Simulation summary

## YGaS₂H₂ (Pmm2)
PET-MAD-S 1.6 (machine-learned potential) results
formation enthalpy: -0.73 eV/atom

## 2H-GaSb
r²SCAN results
volume per atom: 28.8 Å^3/atom